Calculations on a Hf atom (in C13H17HfO; bonded to O and 10 C, and to O of the surface) of the adsorbed product of the step O-H* + Hf(MeCp)2Me(OMe) → O-Hf(MeCp)2(OMe)* + CH4 on hydroxylated monoclinic HfO2(-111), with 2.3 terminal OH and 2.3 bridging OH per nm² (coverage 0.76 per nm²) with PBEsol ΔSCF on r2SCAN+rVV10 geometries (remark: its lab check passed, but had no case like this; its calibration, in a metal, may not carry over; the product may have lower forms; less sure for a transition metal in a compound) yield an EB(Hf 4f7/2) (adsorbate-free surface E_vac = 0, calibrated to one experimental line) of 21.12 eV.